DFT (PBE) gives a (11-20)-oriented surface of MnFeSe2 (P-3m1) (5.7 Å film) a magnetic moment of 1.60 Bohr magnetons per atom.

DFT (PBEsol) predicts that a (11-20)-oriented surface of CV2 (P-3m1) (7.2 Å film) has a magnetic moment of 0.17 Bohr magnetons per atom.

DFT-LDA predicts that a (10-10)-oriented surface of MnFeTe2 (P-3m1) (14.4 Å film) has a magnetic moment of 1.22 Bohr magnetons per atom.

DFT (PBE) predicts that ScFeRh (Imma) has a magnetic moment of 0.70 Bohr magnetons per atom.